Task: estimate the r2SCAN+rVV10 on rescaled r2SCAN geometries result for N migration by the interstitial mechanism in RhSi in Pnma (remark: not checked against measurements).
Answer: diffusion barrier along [010] without ZPE correction 0.89 eV and migration energy Em along [010] including r2SCAN ZPE 0.86 eV

Q: What does RPBE on rescaled r2SCAN geometries give for H hopping between interstitial positions in orthorhombic MoN in Pnma (remark: not checked against measurements)?
A: The diffusion barrier along [010] without ZPE correction is 0.69 eV and the migration energy Em along [010] including r2SCAN ZPE is 0.73 eV.

Task: estimate the r²SCAN result for C hopping between interstitial positions in orthorhombic TiSi in Pnma (remark: not checked against measurements; reaching this path from the most stable site may cost more).
Answer: diffusion barrier along [010] without ZPE correction 1.50 eV and [010] migration barrier ΔE_mig including zero-point vibrational energy (ZPVE) 1.48 eV

Task: estimate the r²SCAN result for P hopping between interstitial positions in orthorhombic NiSi in Pnma (in its equilibrium configuration P kicks out a host Ni atom and occupies its site) (remark: not checked against measurements; reaching this path from the most stable site may cost more).
Answer: diffusion barrier along [010] without ZPE correction 1.62 eV and [010] migration barrier ΔE_mig including zero-point vibrational energy (ZPVE) 1.61 eV

Task: estimate the RPBE on rescaled r2SCAN geometries result for O hopping between interstitial positions in orthorhombic IrSi in Pnma (remark: not checked against measurements; one hop wasn't confirmed by a DFT saddle, so a barrier may be higher).
Answer: diffusion barrier along [010] without ZPE correction 0.26 eV and migration energy Em along [010] including r2SCAN ZPE 0.22 eV

Q: What does r2SCAN+rVV10 on rescaled r2SCAN geometries give for F migration by the interstitial mechanism in Ni2Si in Pnma (remark: not checked against measurements)?
A: The diffusion barrier along [010] without ZPE correction is 0.36 eV and the migration energy Em along [010] including r2SCAN ZPE is 0.35 eV.